Computed values

Formula  Symmetry  Case  Theory  Surface energy per unit area [J/m²]
TbPdAl  P-62m  (21-30) surface  r²SCAN  1.4